When a Zn atom (bonded to 4 O; 3.93 Å from the defect) at an O vacancy holding two H (charge +2; as one H on metal and a hydroxyl; the missing O was bonded to 2 In and 1 Ga; nearest metals Ga at 1.8 Å, In at 2.4 Å, Zn at 2.9 Å, In at 3.0 Å and In at 3.7 Å) in melt-quenched amorphous InGaZnO$_{4}$ (quench rate 270 K/ps) is calculated with DFT (r2SCAN) (remark: not checked against measurements; a learned potential made the glass; without the cell's charged background, about 0.2 eV higher per unit of positive charge; with the core hole its sign may differ), the ΔE$_{B}$(Zn 1s, initial state) with respect to the pristine-film Zn average is 0.30 eV and the initial-state ΔBE(Zn 1s) vs. the same atom without the defect is -0.01 eV. When a Zn atom (bonded to 4 O; 2.99 Å from the defect) at interstitial H (charge -1; as a hydroxyl; nearest metals Zn at 2.3 Å, Zn at 2.5 Å, In at 2.8 Å, In at 2.8 Å and Zn at 2.9 Å) in amorphous 3:1:2 indium-gallium-zinc oxide is calculated with DFT (r2SCAN) (remark: not checked against measurements; a learned potential made the glass; it may ionize in a larger cell; metals trap two of the electrons, and in HSE06 such forms are almost never as stable as charge +1; without the cell's charged background, about 0.2 eV higher per unit of positive charge; with the core hole its sign may differ), the ΔE$_{B}$(Zn 1s, initial state) with respect to the pristine-film Zn average is -0.18 eV and the initial-state ΔBE(Zn 1s) vs. the same atom without the defect is 0.08 eV. When a Zn atom (bonded to 4 O; 3.62 Å from the defect) at an O vacancy (charge 0; the missing O was bonded to 4 Zn; nearest metals Zn at 1.5 Å, Zn at 1.8 Å, Zn at 1.9 Å, Zn at 3.2 Å and Zn at 3.3 Å) in amorphous 1:1:4 indium-gallium-zinc oxide is calculated with DFT (r2SCAN) (remark: not checked against measurements; a learned potential made the glass; with the core hole its sign may differ), the ΔE$_{B}$(Zn 1s, initial state) with respect to the pristine-film Zn average is -0.43 eV and the initial-state ΔBE(Zn 1s) vs. the same atom without the defect is -0.33 eV. When a Zn atom (bonded to 4 O; 3.30 Å from the defect) at interstitial H (charge -1; as a hydroxyl; nearest metals Zn at 2.4 Å, Zn at 2.5 Å, Zn at 2.6 Å, Zn at 2.6 Å and Zn at 2.7 Å) in amorphous In-Zn-O with In:Zn = 1:3 is calculated with DFT (r2SCAN) (remark: not checked against measurements; a learned potential made the glass; it may ionize in a larger cell; metals trap two of the electrons, and in HSE06 such forms are almost never as stable as charge +1; without the cell's charged background, about 0.2 eV higher per unit of positive charge; with the core hole its sign may differ), the ΔE$_{B}$(Zn 1s, initial state) with respect to the pristine-film Zn average is 0.15 eV and the initial-state ΔBE(Zn 1s) vs. the same atom without the defect is -0.02 eV.